With r2SCAN, we obtain for LaY5Al4 in P4/mmm a density of states within about 0.2 eV of the Fermi level of 0.584 states/eV per atom.
With r2SCAN, we obtain for the (11-20) surface of RuNi2Cu in P-6m2 (6.4 Å film) a density of states within about 0.2 eV of the Fermi level of 1.431 states/eV per atom.
Calculations on the (11-20) surface plane of Ca2LaAg2Ge2 in R-3m (thickness t = 9.1 Å) with r2SCAN+SOC yield a density of states within about 0.2 eV of the Fermi level of 0.398 states/eV per atom.
With r2SCAN, we obtain for the (11-20) surface of CoPt2Ni3 in P3m1 (3.9 Å film) a density of states within about 0.2 eV of the Fermi level of 0.938 states/eV per atom, a spin polarisation near the Fermi level of -54.54 % and a largest spin moment on one atom of 2.189 μB.
Calculations on a sheet of MnAsSe4 in C2/m (2 layers thick) with rVV10 yield a density of states within about 0.2 eV of the Fermi level of 0.379 states/eV per atom, a spin polarisation near the Fermi level of 11.40 % and a largest spin moment on one atom of 2.750 μB.
Calculations on a (001) film of InSe (thickness ~9 Å, Al replacing the outermost In atoms) with r2SCAN yield a density of states within about 0.2 eV of the Fermi level of 0.453 states/eV per atom.
With PBEsol, we obtain for a (001) film of TaMo (~11 Å slab cut parallel to the {110} planes of the cubic parent structure) a density of states within about 0.2 eV of the Fermi level of 0.759 states/eV per atom.
With PBEsol, we obtain for a (100) film of YCo2BGe (roughly 7 angstroms thick, using the ordered phase's crystallographic axes, outermost cobalt atoms replaced by platinum) a density of states within about 0.2 eV of the Fermi level of 0.530 states/eV per atom.